Calculated properties

Task: estimate the r2SCAN result for Ba2Au4ZnGa3 in P-4m2, tetragonal.
Answer: occupation n_5p per Ba atom 6.0, occupied Ba 5p band centre relative to EF -13.62 eV, occupation n_5d per Au atom 9.7, occupied Au 5d band centre relative to EF -4.87 eV, occupation n_3d per Zn atom 10 and occupied Zn 3d band centre relative to EF -7.55 eV

Q: What does r2SCAN give for VMn3Ir4 in Pmmm, orthorhombic?
A: The occupation n_3d per V atom is 3.8, the occupied V 3d band centre relative to EF is -2.79 eV, the occupation n_3d per Mn atom is 5.6, the occupied Mn 3d band centre relative to EF is -3.17 eV, the occupation n_5d per Ir atom is 8.0 and the occupied Ir 5d band centre relative to EF is -3.48 eV.

Q: What does r²SCAN+rVV10 give for ordered Ba0.5Sr0.5As in Cm, monoclinic?
A: The occupation n_5p per Ba atom is 6.0, the occupied Ba 5p band centre relative to EF is -13.98 eV, the occupation n_4s per As atom is 1.8, the occupied As 4s band centre relative to EF is -10.53 eV, the occupation n_4p per As atom is 4.4 and the occupied As 4p band centre relative to EF is -2.56 eV.

Q: What does r2SCAN give for RhZnSn in P4/nmm?
A: The occupation n_4d per Rh atom is 8.6, the occupied Rh 4d band centre relative to EF is -2.50 eV, the occupation n_3d per Zn atom is 10, the occupied Zn 3d band centre relative to EF is -7.16 eV, the occupation n_5s per Sn atom is 1.4 and the occupied Sn 5s band centre relative to EF is -7.50 eV.

Task: estimate the r2SCAN result for niobium indium carbide in R3m, rhombohedral.
Answer: occupation n_4d per Nb atom 4.1, occupied Nb 4d band centre relative to EF -3.07 eV, occupation n_5s per In atom 1.1, occupied In 5s band centre relative to EF -5.96 eV, occupation n_5p per In atom 2.1 and occupied In 5p band centre relative to EF -3.29 eV

Q: What does r2SCAN give for La8RuIr2Pt in P2/m, monoclinic?
A: The occupation n_5d per La atom is 2.0, the occupied La 5d band centre relative to EF is -2.02 eV, the occupation n_4f per La atom is 0.2, the occupied La 4f band centre relative to EF is -2.24 eV, the occupation n_4d per Ru atom is 7.4 and the occupied Ru 4d band centre relative to EF is -2.13 eV.

Q: What does r2SCAN give for YSc3Hf2N6 in C2/m, monoclinic?
A: The occupation n_2p per N atom is 4.2 and the occupied N 2p band centre relative to EF is -4.50 eV.

Q: What does r2SCAN give for Sr2MgPt2Sn3 in Cm, monoclinic?
A: The occupation n_5d per Pt atom is 9.2, the occupied Pt 5d band centre relative to EF is -3.48 eV, the occupation n_5s per Sn atom is 1.6, the occupied Sn 5s band centre relative to EF is -7.47 eV, the occupation n_5p per Sn atom is 3.2 and the occupied Sn 5p band centre relative to EF is -2.88 eV.

Task: estimate the r²SCAN+rVV10 result for CsPd2Te3 in P-3m1, trigonal.
Answer: occupation n_5p per Te atom 4.4 and occupied Te 5p band centre relative to the VBM -2.62 eV

Task: estimate the r2SCAN result for MnFe2SnN in P4/mmm, tetragonal.
Answer: occupation n_5p per Sn atom 3.2, occupied Sn 5p band centre relative to EF -3.95 eV, occupation n_2p per N atom 4.4 and occupied N 2p band centre relative to EF -6.30 eV

Q: What does r2SCAN give for AcGaAlH in P3m1, trigonal?
A: The occupation n_6d per Ac atom is 2.1, the occupied Ac 6d band centre relative to the VBM is -2.90 eV, the occupation n_5f per Ac atom is 0.4, the occupied Ac 5f band centre relative to the VBM is -2.99 eV, the occupation n_4s per Ga atom is 1.0 and the occupied Ga 4s band centre relative to the VBM is -6.67 eV.

Task: estimate the r²SCAN+rVV10 result for C12H28O4P2PtS4 in P-1, triclinic.
Answer: occupation n_3p per P atom 1.4, occupied P 3p band centre relative to the VBM -6.41 eV, occupation n_2p per O atom 4.6, occupied O 2p band centre relative to the VBM -5.57 eV, occupation n_3p per S atom 4.5 and occupied S 3p band centre relative to the VBM -2.93 eV

Q: What does r2SCAN give for VW4Cr5 in P4/mmm?
A: The occupation n_3d per V atom is 3.8, the occupied V 3d band centre relative to EF is -1.64 eV, the occupation n_5d per W atom is 4.9, the occupied W 5d band centre relative to EF is -2.99 eV, the occupation n_3d per Cr atom is 5.2 and the occupied Cr 3d band centre relative to EF is -2.09 eV.

Q: What does r2SCAN give for vanadium beryllide in I4/mmm, tetragonal?
A: The occupation n_3d per V atom is 3.8 and the occupied V 3d band centre relative to EF is -1.69 eV.

Task: estimate the r2SCAN result for Ti3Ru4Ga in Pmmm, orthorhombic.
Answer: occupation n_3d per Ti atom 2.7, occupied Ti 3d band centre relative to EF -2.41 eV, occupation n_4d per Ru atom 7.4, occupied Ru 4d band centre relative to EF -2.49 eV, occupation n_4s per Ga atom 1.1 and occupied Ga 4s band centre relative to EF -7.37 eV

Q: What does r2SCAN give for BaAg3Sn in I4mm, tetragonal?
A: The occupation n_5p per Sn atom is 3.6 and the occupied Sn 5p band centre relative to EF is -2.15 eV.

Q: What does r2SCAN give for Ti5Ir4Zn in P4/mmm, tetragonal?
A: The occupation n_3d per Ti atom is 2.9, the occupied Ti 3d band centre relative to EF is -2.83 eV, the occupation n_5d per Ir atom is 8.0, the occupied Ir 5d band centre relative to EF is -3.86 eV, the occupation n_3d per Zn atom is 9.9 and the occupied Zn 3d band centre relative to EF is -7.59 eV.

Q: What does r2SCAN give for RhAgZn4 in C2/m, monoclinic?
A: The occupation n_4d per Rh atom is 8.8, the occupied Rh 4d band centre relative to EF is -2.34 eV, the occupation n_4d per Ag atom is 9.9, the occupied Ag 4d band centre relative to EF is -5.53 eV, the occupation n_3d per Zn atom is 10 and the occupied Zn 3d band centre relative to EF is -7.66 eV.

Q: What does r2SCAN give for ZnIrSbO6 in P4_2nm, tetragonal?
A: The occupation n_3d per Zn atom is 9.9, the occupied Zn 3d band centre relative to the VBM is -4.50 eV, the occupation n_5d per Ir atom is 6.3, the occupied Ir 5d band centre relative to the VBM is -4.00 eV, the occupation n_5s per Sb atom is 0.7 and the occupied Sb 5s band centre relative to the VBM is -8.82 eV.

Task: estimate the r2SCAN result for Sc(SeO3)Br in Pnma, orthorhombic.
Answer: occupation n_2p per O atom 4.9 and occupied O 2p band centre relative to the VBM -3.11 eV

Task: estimate the r2SCAN result for Ir7Al in Fm-3m.
Answer: occupation n_5d per Ir atom 7.9, occupied Ir 5d band centre relative to EF -3.71 eV, occupation n_3p per Al atom 2.3 and occupied Al 3p band centre relative to EF -5.10 eV

Task: estimate the r2SCAN result for SmCoSi in P4/nmm, tetragonal.
Answer: occupation n_5d per Sm atom 2.3, occupied Sm 5d band centre relative to EF -2.19 eV, occupation n_3d per Co atom 7.9, occupied Co 3d band centre relative to EF -2.11 eV, occupation n_3p per Si atom 3.0 and occupied Si 3p band centre relative to EF -3.10 eV

Task: estimate the r²SCAN+rVV10 result for BNH2Br2 in Cmc2_1, orthorhombic.
Answer: occupation n_2p per B atom 1.4, occupied B 2p band centre relative to the VBM -4.55 eV, occupation n_2p per N atom 4.1, occupied N 2p band centre relative to the VBM -6.95 eV, occupation n_1s per H atom 0.4 and occupied H 1s band centre relative to the VBM -7.09 eV

Task: estimate the r2SCAN result for La4MgPd15 in P4/mmm, tetragonal.
Answer: occupation n_5d per La atom 2.2, occupied La 5d band centre relative to EF -2.95 eV, occupation n_4f per La atom 0.3, occupied La 4f band centre relative to EF -2.39 eV, occupation n_4d per Pd atom 9.3 and occupied Pd 4d band centre relative to EF -2.57 eV

Q: What does r2SCAN give for YFeNiP2 in I-4m2, tetragonal?
A: The occupation n_4d per Y atom is 2.3, the occupied Y 4d band centre relative to EF is -3.58 eV, the occupation n_3d per Fe atom is 7.0, the occupied Fe 3d band centre relative to EF is -2.28 eV, the occupation n_3d per Ni atom is 8.9 and the occupied Ni 3d band centre relative to EF is -2.75 eV.

Q: What does r2SCAN give for Hf2CoPdCu2Al2 in P-4m2?
A: The occupation n_5d per Hf atom is 3.3, the occupied Hf 5d band centre relative to EF is -2.77 eV, the occupation n_3d per Co atom is 7.8, the occupied Co 3d band centre relative to EF is -2.37 eV, the occupation n_4d per Pd atom is 9.2 and the occupied Pd 4d band centre relative to EF is -4.04 eV.

Q: What does r2SCAN give for CuNbO3 in C2/m, monoclinic?
A: The occupation n_3d per Cu atom is 9.6, the occupied Cu 3d band centre relative to the VBM is -1.23 eV, the occupation n_4d per Nb atom is 2.5, the occupied Nb 4d band centre relative to the VBM is -5.58 eV, the occupation n_2p per O atom is 4.9 and the occupied O 2p band centre relative to the VBM is -4.50 eV.

Q: What does r2SCAN give for YPd3Cu8 in P3m1, trigonal?
A: The occupation n_4d per Y atom is 2.3, the occupied Y 4d band centre relative to EF is -3.10 eV, the occupation n_4d per Pd atom is 9.4, the occupied Pd 4d band centre relative to EF is -2.65 eV, the occupation n_3d per Cu atom is 9.8 and the occupied Cu 3d band centre relative to EF is -2.99 eV.

Task: estimate the r²SCAN+rVV10 result for Cs2CeSc2S6 in C2/m.
Answer: occupation n_5p per Cs atom 6.0, occupied Cs 5p band centre relative to the VBM -7.78 eV, occupation n_5d per Ce atom 2.2, occupation n_4f per Ce atom 1.0, occupied Ce 4f band centre relative to the VBM -0.58 eV and occupation n_3d per Sc atom 1.6

Task: estimate the r2SCAN result for Fe2Co5 in P-1.
Answer: occupation n_3d per Fe atom 6.7, occupied Fe 3d band centre relative to EF -3.08 eV, occupation n_3d per Co atom 7.7 and occupied Co 3d band centre relative to EF -3.21 eV

Task: estimate the r2SCAN result for CaCu9Sn2 in P4/mbm.
Answer: occupation n_3d per Cu atom 9.8, occupied Cu 3d band centre relative to EF -3.01 eV, occupation n_5s per Sn atom 1.5, occupied Sn 5s band centre relative to EF -7.73 eV, occupation n_5p per Sn atom 3.4 and occupied Sn 5p band centre relative to EF -3.51 eV

Q: What does r²SCAN+rVV10 give for Na4Y3ScTe8 in R-3m?
A: The occupation n_4d per Y atom is 1.8, the occupation n_3d per Sc atom is 1.6, the occupied Sc 3d band centre relative to the VBM is -2.00 eV, the occupation n_5s per Te atom is 1.7, the occupied Te 5s band centre relative to the VBM is -10.37 eV and the occupation n_5p per Te atom is 4.8.